DFT results

Calculations on Ra2MnReO6 (space group P-6m2) with DFT (r2SCAN) yield a largest atomic magnetic moment of 2.34 μB and a J_s of 0.00 T.
With DFT (r2SCAN), we obtain for V3Fe (space group Pm-3n) a largest atomic magnetic moment of 1.59 μB, a J_s of 0.00 T, a magnitude of the spin polarisation P at the Fermi energy of 0.0 % and a lowest energy among non-FM spin configurations, referenced to FM of -24 meV per magnetic atom.